Calculated properties

## tetragonal CrSnSbO<sub>6</sub> (space group P4<sub>2</sub>nm, #102)
r2SCAN+U results
C<sub>11</sub>: 276 GPa
C<sub>12</sub>: 186 GPa
C<sub>13</sub>: 148 GPa
C<sub>33</sub>: 464 GPa
C<sub>44</sub>: 114 GPa
C<sub>66</sub>: 218 GPa

## cubic CrFe<sub>4</sub>Pd (space group F-43m, #216)
DFT (r2SCAN) results
DOS(E<sub>F</sub>): 0.53 per eV per atom

## trigonal Zr<sub>2</sub>NiZn<sub>6</sub> (space group P-3m1, #164)
DFT (r2SCAN) results
Drude plasma energy ħΩ_p: 3.28 eV
Fermi-surface rms average of v<sub>F</sub>: 3.52 ×10⁵ m/s
ρ·λ: 17.8 ×10⁻¹⁶ Ω m²
minimum plasma frequency: 2.93 eV
highest plasma frequency ω<sub>p</sub> in any direction: 3.90 eV
ρ × λ (best axis): 13.9 ×10⁻¹⁶ Ω m²

## monoclinic KWO(P<sub>2</sub>O<sub>7</sub>) (space group P2<sub>1</sub>/c, #14)
r2SCAN+U results
spontaneous magnetization: 0.067 T

## monoclinic LiCaGdS<sub>3</sub> (space group C2/m, #12)
DFT (r2SCAN) results
average Bader charge of Li: 0.89 e
average Bader charge of Ca: 1.55 e
average Bader charge of Gd: 1.91 e
average Bader charge of S: -1.45 e

## tetragonal MgAg<sub>8</sub> (space group I4/mmm, #139)
DFT (r2SCAN) results
shortest Ag–Ag bond length: 2.90 Å
minimum Mg–Ag interatomic distance: 2.90 Å

## orthorhombic YInTe<sub>2</sub> (space group Amm2, #38)
r2SCAN+rVV10 results
Te 5p electron count per atom (filled states): 4.4
Te 5p-band center vs. VBM (occupied states): -3.43 eV

## NiPtCu (space group Imm2)
DFT (r2SCAN) results
Ni 3d electron count per atom (filled states): 8.7
barycentre of the filled part of the Ni 3d band referenced to the Fermi energy: -2.20 eV
Pt 5d electron count per atom (filled states): 9.1
barycentre of the filled part of the Pt 5d band referenced to the Fermi energy: -3.61 eV
Cu 3d electron count per atom (filled states): 9.7
barycentre of the filled part of the Cu 3d band referenced to the Fermi energy: -2.77 eV